{"formula": "polar orthorhombic (Pca21) ZrO2 with In on 12.5% of the cation sites and Nb on 12.5% of the cation sites", "case": "stress-free, one quasi-random Zr24In4Nb4O64 cell", "xc": "r2SCAN+rVV10", "mean Bader charge of In [e]": 2.03, "mean Bader charge of Zr [e]": 2.69, "mean Bader charge of Nb [e]": 2.88, "mean Bader charge of O [e]": -1.32}